{"compound": "orthorhombic Sr2AuZn", "space_group": "No. 38", "method": "PBEsol", "lowest optical phonon at the zone centre (negative if imaginary) [cm⁻¹]": 73.66, "electron-phonon coupling constant λ": 0.247, "electrons' mean free path at 300 K [nm]": 10.39}
{"compound": "tetragonal PbSiN2", "space_group": "No. 122", "system": "in the CaSiN2 lattice", "method": "r2SCAN", "remark": "without LO-TO splitting", "top optical phonon [cm-1]": 1085}
{"compound": "trigonal RbCdInBr6", "space_group": "No. 149", "method": "DD-RSH-CAM", "calculated smallest direct gap [eV]": 5.591}
{"compound": "tetragonal Bi2O2Te", "space_group": "No. 139", "method": "SevenNet-0 (machine-learned potential)", "lowest optical phonon at the zone centre (negative if imaginary) [cm⁻¹]": 55.37}
{"compound": "tetragonal Zr2Sn", "space_group": "No. 140", "method": "r2SCAN", "resistivity from phonons at 300 K (in the basal plane) [μΩ cm]": 41.27, "resistivity from phonons at 300 K (along c) [μΩ cm]": 18.64, "electron-phonon coupling constant λ": 0.260, "electrons' mean free path at 300 K [nm]": 8.379}
{"compound": "trigonal TeS2", "space_group": "No. 164", "system": "(0001)-plane biaxial strain: +3%, cell clamped out of plane", "method": "r²SCAN+D3(BJ)", "calculated band gap [eV]": 0.0}
{"compound": "rhombohedral Ca4P2HI", "space_group": "No. 166", "method": "PBEsol", "lowest optical phonon at the zone centre (negative if imaginary) [cm⁻¹]": 59.48, "mean electronic relative permittivity": 6.681, "long-wavelength refractive index (mean over directions)": 2.585, "birefringence (extraordinary less ordinary index)": -0.044}
{"compound": "InSb-IV", "space_group": "Cmcm", "system": "+1.2% uniaxial strain along [100]", "method": "PBEsol", "lattice constant a [Å]": 6.093, "lattice constant b [Å]": 6.224, "lattice constant c [Å]": 17.27, "density [g/cm³]": 7.199, "mean distance to the nearest neighbour [Å]": 2.996, "shortest distance from In to its first shell of neighbours [Å]": 3.013, "measured": "unstrained InSb (zincblende, F-43m): density 5780 kg/m³ (298 K)"}
{"compound": "orthorhombic Ga3AlP2Sb2", "space_group": "No. 35", "system": "in the Ga3AlP2As2 lattice", "method": "AK13", "calculated band gap [eV]": 1.3}
{"compound": "monoclinic LiCdInSe3", "space_group": "No. 8", "system": "biaxially strained by -1.2% in the (001) plane", "method": "HSE06", "calculated band gap [eV]": 2.0}
{"compound": "Ag2Al2STeSe2", "space_group": "C2", "method": "PBEsol", "remark": "doubtful", "static permittivity": 10}
{"compound": "rhombohedral CdHfO3", "space_group": "No. 148", "system": "in the MgHfO3 lattice", "method": "r2SCAN", "calculated band gap [eV]": 4.2}
{"compound": "Mg3Mn3Se4Te2", "space_group": "P3m1", "system": "on the lattice of Mg3Zn3Se4Te2", "method": "r2SCAN", "largest spin moment on one atom [μB]": 4.492}
{"compound": "tetragonal NaLiBaSnO4", "space_group": "No. 82", "method": "MACE-MPA-0+D3(BJ) (machine-learned potential)", "volume [Å³/atom]": 15}
{"compound": "rhombohedral Cs2MgC2O6", "space_group": "No. 166", "method": "PBEsol", "remark": "doubtful: it relaxed to a cell whose proportions differ from the given one's by over 8%", "calculated band gap [eV]": 3.9}
{"compound": "orthorhombic Sc4AsSe3", "space_group": "No. 65", "system": "(001)-plane biaxial strain: +3%, cell clamped out of plane", "method": "vdW-DF2", "density of states within about 0.2 eV of the Fermi level [states/eV per atom]": 0.689, "energy relative to the unstrained cell [meV/atom]": 18.00, "mean in-plane stress, positive in tension [GPa]": 4.206}